Q: What does r2SCAN+rVV10 give for zincospiroffite (Zn2Te3O8)?
A: The K0 is 55 GPa.

Q: What does r2SCAN+rVV10 give for a triclinic InRe4C14O14I3(102) slab [P-1] (remark: perhaps lowered by a distortion)?
A: The specific surface energy is 0.07 J/m2.

Task: estimate the r2SCAN meta-GGA result for tetragonal thallium silver magnesium oxide (TlAg16Mg7O32) [I-4].
Answer: density ρ 6.68 g/cc, ΔE vs. competing phases 81 meV atom⁻¹, cohesive energy per atom 3.47 eV atom⁻¹ and DOS at the Fermi level 0.16 per eV per atom

Q: What does r2SCAN meta-GGA give for the (0001) surface of TlAu31S16 [R-3m]?
A: The specific surface energy is 0.46 J/m2.

Q: What does the study of adsorption in HSE06+D4 (starting from r2SCAN's structures) give for the (111) surface plane of orthorhombic lithium iridium boride (LiIrB) [Fddd]?
A: The HSE06+D4 adsorption energy of sulfur is -2.74 eV.

Q: What does r2SCAN meta-GGA give for triclinic titanium oxide (Ti13O22) [P-1]?
A: The K0 is 201 GPa.

Q: What does r2SCAN meta-GGA give for an orthorhombic intermetallic Sr3Sn5(110) slab [Cmcm]?
A: The work function Φ is 3.23 eV.

Task: estimate the DFT (PBEsol) result for C15 Laves phase CeIr2.
Answer: mean atomic volume 17.8 Å³ per atom

Q: What does r2SCAN+U ΔSCF, scaled to measurement give for monoclinic Sr2SiS4 [P21/m] (site: Sr1)?
A: The energy of the first 4f→5d absorption band of Ce³⁺ is 3.19 eV and the emission energy Eem of the 5d → 4f transition of Ce³⁺ is 2.82 eV.

Task: estimate the r2SCAN+U result for rhombohedral MnGe(BO3)2 [R-3].
Answer: theoretical direct gap Eg^dir 4.00 eV and theoretical electronic band gap Eg with SOC included 4.00 eV

Q: What does r2SCAN+rVV10 give for orthorhombic intermetallic CrNi5 [Cmmm] (remark: the magnetic order is undecided)?
A: The largest atomic magnetic moment is 2.34 μ_B, the saturation magnetisation μ_0M_s is 0.90 T, the absolute DOS spin polarization at EF is 9 % and the FM stabilisation energy against the most favourable competing order is 4 meV per magnetic atom.

Task: estimate the r2SCAN+rVV10 result for LaRhZn [Pnma].
Answer: formation energy from the elements -0.68 eV atom⁻¹

Task: estimate the r2SCAN meta-GGA result for a rhombohedral ZnAlAsS(11-20) slab [R3m].
Answer: specific surface energy 0.66 J/m2

Task: estimate the r2SCAN meta-GGA result for a monoclinic ordered Na0.875Li0.125SrMnH6(100) slab [Cm].
Answer: specific surface energy 0.40 J/m2

Q: What does r2SCAN+rVV10 give for rhombohedral Sc4SbS3 [R-3m]?
A: The mean atomic volume is 19.2 Å³ per atom.

Task: estimate the PET-OMAD, anharmonic (SCPH), static frequency at 300 K, on a structure that the potential relaxed and DFT didn't result for rhombohedral CsZr2Sb3O12 [R-3c] (temperature: 300).
Answer: static frequency of the lowest-lying zone-centre optic mode at 300 K by SCPH with a machine-learning interatomic potential -26 cm⁻¹